Calculated properties

r2SCAN+U gives Br₅LiU in C2/c a net moment of 0.29 μB/atom.
DFT-r2SCAN predicts that Cr₅PtRh₆ in Immm has a net moment of 0.00 μB/atom.
DFT-r2SCAN predicts that CuIn₂S₄ in I4̄ has a net moment of 0.12 μB/atom.
DFT-r2SCAN gives FeIr in Pm3̄m a net moment of 0.00 μB/atom.
r2SCAN+U gives CrF₆MnRb in P312 a net moment of 0.89 μB/atom.
DFT-r2SCAN gives Cl₃Gd₅O₁₀Te₂ in C2/m a net moment of 0.00 μB/atom.
DFT-r2SCAN gives NiTi2Te4 in C2/m a net moment of 0.01 μB/atom.
DFT-r2SCAN predicts that NpO₆SrTa in P3̄1c has a net moment of 0.22 μB/atom.
DFT-r2SCAN predicts that Al₆TiV in P4/mmm has a net moment of 0.28 μB/atom.
r2SCAN+rVV10 predicts that C₁₄H₁₃CuN₅O₂ in P1̄ has a net moment of 0.00 μB/atom.
r2SCAN+U predicts that Al₂CuF₂O₇Si₂ in Pnma has a net moment of 0.00 μB/atom.
DFT-r2SCAN predicts that CoMnTi₄ in P4/mmm has a net moment of 0.65 μB/atom.